We ran HSE06 on LuInAl2O6 [P4/mmm] and found that its computed VBM–CBM gap is 0.98 eV.

We ran LDA on Cd5Hg3S8 [P3m1] (remark: doubtful: the gap is so narrow that the bands may be crossed or inverted) and found that its computed VBM–CBM gap is 0.13 eV.

We ran G0W0+BSE on tetragonal K<sub>2</sub>MgCl<sub>2</sub>I<sub>2</sub> [No. 139] (P = 2 GPa) and found that its reflectance at 589 nm is 9.383 % and its refractive index at 589 nm is 1.883.

When monoclinic In<sub>2</sub>Al<sub>6</sub>AsPSb<sub>6</sub> [No. 8] (ε<sub>biax</sub> = -4.5% in the (001) plane) is calculated with HSE06, the longest center-to-vertex distance in the Al coordination polyhedron is 2.660 Å and the ε<sub>⊥</sub> (normal to the (001) plane) is 2.540 %.

When TiNbV2N4 [P4/mmm] (+2% biaxial strain in the (110) plane, other dimensions held) is calculated with PET-MAD-S 1.6 (machine-learned potential), the strain energy is 15.79 meV atom⁻¹ and the average of the two in-plane principal stresses (tension taken as positive) is 12.72 GPa.

We ran MACE-MPA-0 (machine-learned potential) on trigonal LaFeN<sub>2</sub> [No. 152] and found that its wavenumber of the lowest-lying optical phonon at the Brillouin zone centre (negative if imaginary) is 92.58 1/cm.

We ran AM05 on monoclinic Ca<sub>3</sub>V<sub>2</sub>O<sub>8</sub> [No. 5] and found that its computed VBM–CBM gap is 3.47 eV. In the lab, Ca3V2O8 (R3c) shows an optical gap of 3.5 eV (fundamental absorption boundary, optical absorption).

When AlSbSSe3 [P1] is calculated with r²SCAN, the computed VBM–CBM gap is 1.52 eV.

We ran HSE06 on cubic Ti<sub>6</sub>Ga<sub>2</sub>O [No. 225] and found that its wavenumber of the lowest-lying optical phonon at the Brillouin zone centre (negative if imaginary) is 161.7 1/cm.

When orthorhombic FeNi<sub>2</sub>B [No. 62] (ε<sub>biax</sub> = +1.5% in the (001) plane) is calculated with PBEsol, the lattice parameter a is 5.308 Å, the b-axis lattice constant is 6.671 Å, the lattice constant c is 4.264 Å, the theoretical density is 8.096 g/cm3, the ⟨d<sub>NN</sub>⟩ is 2.031 Å and the shortest Ni–neighbor distance in the first coordination shell is 2.019 Å.

When monoclinic MnRhO<sub>4</sub> [No. 4] is calculated with LDA, the DOS within ~0.4 eV of E<sub>F</sub> is 0.557 states/eV per atom, the degree of spin polarisation around E<sub>F</sub> is 31.05 % and the largest atomic spin magnetic moment is 2.546 μ_B.

We ran r²SCAN on monoclinic Mg<sub>2</sub>AgAu<sub>3</sub>Hg<sub>10</sub> [No. 8] and found that its average nearest-neighbor distance at the 12-coordinate Hg site is 3.298 Å.

When PtIr4Al5 [P4/m] is calculated with PBEsol, the DOS within ~0.2 eV of E<sub>F</sub> is 0.430 states/eV per atom.

When cubic Sr<sub>2</sub>MnNbO<sub>6</sub> [No. 225] is calculated with r²SCAN, the theoretical density is 5.574 g/cm3, the ⟨d<sub>NN</sub>⟩ is 2.143 Å, the lattice parameter a is 7.934 Å and the average nearest-neighbor distance at the 6-coordinate Mn site is 1.991 Å.

When tetragonal CrPt<sub>5</sub> [No. 123] (ε<sub>biax</sub> = +1% in the (001) plane) is calculated with PBEsol+DMFT, the largest long-lived d-shell local moment in the paramagnetic state is 1.378 μ_B, the largest instantaneous d-electron local moment is 2.484 μ_B and the ratio of the quasiparticle effective mass to the band mass is 1.497.

When cubic Ti<sub>3</sub>Sn [No. 221] (ε<sub>biax</sub> = -0.8% in the (001) plane) is calculated with r2SCAN+SOC, the strain energy is 0.731 meV atom⁻¹ and the average of the two in-plane principal stresses (tension taken as positive) is -0.730 GPa.

When monoclinic In<sub>4</sub>Sb<sub>2</sub>Se<sub>9</sub> [No. 8] is calculated with LDA, the average volume per atom is 25.2 Å3/atom.

We ran PBEsol on tetragonal ZrMn<sub>2</sub>Zn<sub>3</sub> [No. 123] (remark: not the ground state) and found that its average volume per atom is 14.5 Å3/atom.

When rhombohedral CB<sub>4</sub>Cl<sub>6</sub>O [No. 160] (P = 1 GPa) is calculated with rMS-RPBEl, the computed VBM–CBM gap is 4.39 eV.

We ran PET-MAD-S 1.6 (machine-learned potential) on scheelite-type RbReO<sub>4</sub> (ε<sub>biax</sub> = +1% in the (100) plane) and found that its strain energy is 0.301 meV atom⁻¹ and its average of the two in-plane principal stresses (tension taken as positive) is 0.274 GPa.

We ran HSE06 on monoclinic W<sub>4</sub>CuAgGa<sub>2</sub> [No. 6] and found that its computed VBM–CBM gap is 0.00 eV.

When Al6Te7Se [Pm] is calculated with MS2 (remark: doubtful: the average over energy may be far from the value at the Fermi level itself, and can even change the other way), the DOS within ~0.4 eV of E<sub>F</sub> is 0.184 states/eV per atom.

We ran PBEsol on rhombohedral MoSbF<sub>6</sub> [No. 148] and found that its largest atomic spin magnetic moment is 2.454 μ_B, its median optical transition energy E<sub>med</sub> is 7.197 eV and its directionally averaged hole effective mass (harmonic mean) is 3.332 m_e.

We ran optB86b-vdW on tetragonal CS<sub>2</sub> [No. 136] and found that its average volume per atom is 26.0 Å3/atom.

When cubic YAgCuIn [No. 216] is calculated with r²SCAN, the formation energy per atom is -0.37 eV/atom.

When a sheet of Tl3Ga3Se4Te2 is calculated with LDA (remark: doubtful), the conduction band minimum below the vacuum level is 4.88 eV.

We ran AM05 on cubic Pd<sub>3</sub>In [No. 225] and found that its DOS within ~0.2 eV of E<sub>F</sub> is 0.411 states/eV per atom and its average v<sub>F</sub> is 6.516 10⁵ m/s.

When rhombohedral Sc<sub>2</sub>SeTe<sub>2</sub> [No. 166] (+2.4% (0001) biaxial strain, out-of-plane dimension fixed) is calculated with rVV10, the computed smallest direct gap is 0.987 eV.

When CsRb2TcO4 [I-4] is calculated with PBEsol, the bulk modulus B is 28 GPa.

When orthorhombic Pt<sub>3</sub>Ti<sub>2</sub>CuAl<sub>6</sub> [No. 65] is calculated with AM05, the DOS within ~0.4 eV of E<sub>F</sub> is 0.496 states/eV per atom.

When monoclinic V<sub>9</sub>Nb<sub>2</sub> [No. 12] is calculated with PET-OMAD-S (machine-learned potential), the Hill-averaged shear modulus G<sub>H</sub> is 16.83 GPa, the Hill-averaged Young's modulus is 48.76 GPa, the isotropic Poisson ratio (VRH) is 0.449, the longitudinal wave speed c<sub>L</sub> in a polycrystal is 5.077 km s⁻¹, the transverse elastic wave velocity in the polycrystal is 1.544 km s⁻¹ and the Debye temperature Θ<sub>D</sub> from the average sound velocity is 218.5 K.

When trigonal In<sub>5</sub>GaP<sub>3</sub>Sb<sub>3</sub> [No. 156] is calculated with MACE-MPA-0 (machine-learned potential), the average volume per atom is 30.2 Å3/atom.